DFT results

With HSE06, we obtain for Ba2WAgO6 in C2/m (remark: doubtful: it includes the strain energy of another functional's geometry) a formation enthalpy of -2.13 eV per atom. Calculations on Al4NiPtAgIr in Pmmm, no. 47 with HSE06 yield a formation enthalpy of -0.72 eV per atom. Calculations on Ge6S3Se2Te in Cm, no. 8 with PBEsol yield a formation enthalpy of -0.23 eV per atom. Calculations on Cs4NaLiB2P4 in Cm with WC yield a formation enthalpy of -0.41 eV per atom. Calculations on PdIr5 in Cmmm, no. 65 with SevenNet-l3i5 (machine-learned potential) yield a formation enthalpy of 0.06 eV per atom. Calculations on PtNi4Al5 in P4/m with RPA@r2SCAN (remark: doubtful: it includes the strain energy of another functional's geometry) yield a formation enthalpy of -0.66 eV per atom. With PBEsol, we obtain for Pd3PtGe4 in Pm, no. 6 a formation enthalpy of -0.51 eV per atom. With LDA, we obtain for stillwellite-type SrBPO5 in P3221 a formation enthalpy of -3.08 eV per atom. Calculations on SnCoIrMn in F-43m, no. 216 with r²SCAN (remark: doubtful: it includes the strain energy of another functional's geometry) yield a formation enthalpy of -0.28 eV per atom. With r²SCAN, we obtain for Cu4Ga in I4/m (remark: doubtful: it includes the strain energy of another functional's geometry) a formation enthalpy of -0.08 eV per atom. With r2SCAN+D3(BJ)+SOC, we obtain for Ge2H6Cl5SeTa in Cmc21 (remark: doubtful: it includes the strain energy of another functional's geometry) a formation enthalpy of -0.65 eV per atom. With PBEsol, we obtain for CuAu3 in Pmmn, no. 59 a formation enthalpy of -0.01 eV per atom. In experiments on CuAu3 (phase not stated), the formation enthalpy is -16.1 kJ/mol, or -0.0417 eV/atom (298 K). Calculations on ordered Cs1.5Rb1.5Bi in P3m1, no. 156 with r²SCAN yield a formation enthalpy of -0.50 eV per atom. Calculations on ZrNbCu2Sn4 in Cmm2 (Cmm2 order) with r²SCAN yield a formation enthalpy of -0.17 eV per atom. With SCAN, we obtain for Cu4Ge2Se3S3 in Pm, no. 6 (remark: doubtful: it includes the strain energy of another functional's geometry) a formation enthalpy of -0.21 eV per atom. With PBEsol, we obtain for PtNiBa2S6 in P3m1, no. 156 a formation enthalpy of -1.02 eV per atom. With r2SCAN+rVV10, we obtain for NiLiI4 in P2/m, no. 10 a formation enthalpy of -0.80 eV per atom. With PBEsol, we obtain for CsSbF4 in C2, no. 5 a formation enthalpy of -2.55 eV per atom. With mBEEF, we obtain for Pb3Mg2Se5 in R-3m (remark: doubtful: it includes the strain energy of another functional's geometry) a formation enthalpy of -0.80 eV per atom. With r²SCAN, we obtain for Pt3YB2 in P6/mmm, no. 191 a formation enthalpy of -0.62 eV per atom. Calculations on MnCoP in P-62m with PBEsol yield a formation enthalpy of -0.69 eV per atom. With r²SCAN, we obtain for V3SiO in Cmcm, no. 63 a formation enthalpy of -1.09 eV per atom. With LDA, we obtain for VTaGe in I4/mmm, no. 139 a formation enthalpy of -0.40 eV per atom. With PBEsol, we obtain for MoTl4S4 in P-43m, no. 215 a formation enthalpy of -0.27 eV per atom. With PET-OMat-S (machine-learned potential), we obtain for Ni3Se4 in R-3m (remark: doubtful: it includes the strain energy of another functional's geometry) a formation enthalpy of -0.23 eV per atom. Calculations on Hg2KF5 in Immm, no. 71 with PBEsol+D3 (remark: doubtful: it includes the strain energy of another functional's geometry) yield a formation enthalpy of -2.01 eV per atom. With r²SCAN, we obtain for Ge2Nb2O7 in C2/m, no. 12 a formation enthalpy of -2.16 eV per atom. With LAK, we obtain for Cr2VScO6 in R3, no. 146 (remark: not the ground state; doubtful: it includes the strain energy of another functional's geometry) a formation enthalpy of -2.89 eV per atom. Calculations on FeV5 in Cmmm, no. 65 with PET-OMat-S (machine-learned potential) yield a formation enthalpy of -0.11 eV per atom. Calculations on ZrHfS3Se in Pm, no. 6 with vdW-DF2 yield a formation enthalpy of -1.68 eV per atom. Calculations on InRhTa4 in I422, no. 97 with optB86b-vdW yield a formation enthalpy of 0.14 eV per atom. With LDA, we obtain for TlNi5P in P4/mmm, no. 123 a formation enthalpy of -0.25 eV per atom.